{"compound": "orthorhombic Fe3CoPt2Ni2", "space_group": "Pmmm", "method": "MACE-MPA-0 (machine-learned potential)", "cell volume per atom [Å³ per atom]": 13}
{"compound": "cubic HfPdCoGa", "space_group": "F-43m", "method": "rMS-RPBEl", "heat of formation [eV atom⁻¹]": -0.6}
{"compound": "triclinic C4H5N3O5", "space_group": "P-1", "system": "+1.5% biaxial (001) strain at constant perpendicular cell length", "method": "HSE06+D3", "average nearest-neighbour interatomic distance [angstrom]": 1.135, "shortest O–X distance (X in the first shell) [angstrom]": 0.970, "maximum distance from O to its first-shell neighbors [angstrom]": 1.229}
{"compound": "PbCd2ZnSe4", "space_group": "Pm", "system": "Pm order with 62% unlike pairs", "method": "PET-OMat-S (machine-learned potential)", "cell volume per atom [Å³ per atom]": 30}
{"compound": "ZnAl4Sb4S", "space_group": "R3m", "system": "on the lattice of ZnAl4As4S", "method": "DSH", "calculated lowest direct bandgap [eV]": 0.950}
{"compound": "triclinic Li2IrBr2Cl4", "space_group": "P-1", "system": "ε_biax = +2% in the (001) plane", "method": "rev-vdW-DF2", "average DOS within approximately ±0.2 eV of the Fermi level [states/eV per atom]": 0.796, "elastic strain energy [meV per atom]": 2.573, "average in-plane normal stress (+ tensile, − compressive) [GPa]": 1.046}
{"compound": "MnCdS2", "space_group": "P-4m2", "method": "rev-vdW-DF2", "remark": "not the ground state", "photon energy at which the absorption coefficient reaches 10 μm⁻¹ [eV]": 2.295, "reflectance at 589 nm [%]": 31.05, "index of refraction at 589 nm": 3.506, "Im(ñ) at 589 nm": 0.194, "index of refraction at 193 nm": 2.072, "Im(ñ) at 193 nm": 1.816}
{"compound": "tetragonal Ti2Co3Al", "space_group": "P4/mmm", "method": "DFT-LDA", "remark": "doubtful", "heat of formation [eV atom⁻¹]": -0.5}
{"compound": "hexagonal Zr4SnC2Se", "space_group": "P-6m2", "method": "DFT-LDA", "average DOS within approximately ±0.2 eV of the Fermi level [states/eV per atom]": 0.360}
{"compound": "monoclinic Co2Ir2CuRu2", "space_group": "Pm", "system": "constrained to the Co2Ni2CuRu2 lattice", "method": "r²SCAN", "average nearest-neighbour interatomic distance [angstrom]": 2.468, "mean Ir-site bond distance (CN = 12) [angstrom]": 2.616}
{"compound": "tetragonal FeCoPd6", "space_group": "P4/mmm", "method": "HSE03", "total magnetic moment per atom [μ_B/atom]": 1.0}
{"compound": "rhombohedral Ba2CuO2F", "space_group": "R-3m", "method": "r²SCAN", "cell volume per atom [Å³ per atom]": 22}
{"compound": "trigonal ScInN2", "space_group": "P3m1", "method": "WC", "CBM effective mass [m_0]": 0.20}
{"compound": "triclinic SnSiGeO6", "space_group": "P1", "system": "ε_biax = +0.8% in the (010) plane", "method": "GGA-PBEsol", "cell volume per atom [Å³ per atom]": 15}
{"compound": "trigonal Mn9Cd3CN2", "space_group": "P-3m1", "method": "SevenNet-0 (machine-learned potential)", "cell volume per atom [Å³ per atom]": 13}
{"compound": "FePt2Ni", "space_group": "P4/mmm", "method": "r2SCAN-L", "calculated band-gap energy [eV]": 0.0}